Within r2SCAN, A-site-ordered perovskite Ru4Cu3NdO12 is found to have a d$_{NN}$(Cu–O) of 1.93 Å, a d$_{NN}$(Ru–O) of 2.00 Å and a d$_{NN}$(Nd–O) of 2.61 Å.

Within r2SCAN+rVV10, Sr$_{2}$LaIn$_{2}$Sb$_{4}$ in C2/m, No. 12 is found to have a DOS at the Fermi level of 0.48 per eV per atom.